{"compound": "moncheite (platinum ditelluride)", "method": "r2SCAN+rVV10", "volumetric mass density [g/cm³]": 9.97, "atomization energy per atom [eV/atom]": 4.14, "DOS at the Fermi level [per eV per atom]": 0.403, "experiment": "density = 9.8 g/cm³ (CdI2 type, single crystal, slightly Pt-deficient, trace S, hydrostatic weighing)"}
{"compound": "Be49C17N10", "space_group": "Cm", "method": "r²SCAN", "magnetization M [μB/atom]": 0.00}
{"compound": "IrCo2Ge3As3", "space_group": "Pc", "method": "r²SCAN", "incompressibility [GPa]": 136}
{"compound": "Sn5O8", "space_group": "P2_1/c", "method": "r2SCAN+rVV10", "cell volume per atom [Å3/atom]": 14.1}
{"compound": "Al8Sb3As5", "space_group": "P-42m", "method": "r2SCAN+rVV10", "magnetization M [μB/atom]": 0.00}
{"compound": "RhTh", "space_group": "Cmcm", "method": "r²SCAN", "G-modulus [GPa]": 23, "Young modulus [GPa]": 64}
{"compound": "NaBiS2", "space_group": "C2/m", "method": "r2SCAN+rVV10", "E_f [eV/atom]": -0.89}
{"compound": "BiGeTaO6", "space_group": "P312", "method": "a fit to the RPA's screening (on r2SCAN's bands)", "inverse screening length [Å⁻¹]": 1.38}
{"compound": "ordered CdTe0.5S0.5(112)", "space_group": "P-4m2", "method": "r2SCAN+rVV10", "γ_surf [J m-2]": 0.40}
{"compound": "magnesium metaphosphate", "space_group": "C2/c", "method": "r²SCAN", "magnetization M [μB/atom]": 0.00}
{"compound": "lanthanum niobate", "space_group": "Pnma", "method": "r2SCAN+rVV10", "magnetization M [μB/atom]": 0.00}
{"compound": "ZrGaAl2", "space_group": "P4/mmm", "system": "(112) surface", "method": "r²SCAN", "γ_surf [J m-2]": 1.22}